Calculated properties

[PBE0-D3(BJ)//ωB97X-D3(BJ)] the gas-phase dissociative electron attachment e⁻ + AlMe2(SMe) → AlMe2⁻ + SMe (remark: not checked against measurements): thermochemical threshold at 0 K = 3.03 eV